Calculated properties

Within rVV10, rhombohedral In2Sb2S3Te3 in R3m is found to have a ΔEf of -0.3 eV per atom.

Within MACE-MPA-0 (machine-learned potential), tetragonal CuCdHgAlSe4 in I-4 is found to have a ΔEf of -0.5 eV per atom.

Sr8Pd5Au in I-4 was studied in WC (remark: doubtful: it includes the strain energy of another functional's geometry), where its ΔEf equals -0.5 eV per atom.

Ta2Nb5Co6 in R-3m was studied in HSE06 (remark: doubtful: it includes the strain energy of another functional's geometry), where its ΔEf equals 0.1 eV per atom.

hexagonal Hf3O in P6322 was studied in MACE-MPA-0 (machine-learned potential), where its ΔEf equals -1.4 eV per atom.

tetragonal magnesium sulfate in I41/amd was studied in MACE-MPA-0+D3(BJ) (machine-learned potential), where its ΔEf equals -2.2 eV per atom. In the lab, MgSO4 (phase not stated) shows a formation enthalpy of -1278 kJ/mol (298 K).

Within LAK, cubic strontium yttrium oxide in Fd-3m is found to have a ΔEf of -3.7 eV per atom.

Ni2CuAl4 in C2/m was studied in LDA (remark: doubtful: it includes the strain energy of another functional's geometry), where its ΔEf equals -0.5 eV per atom.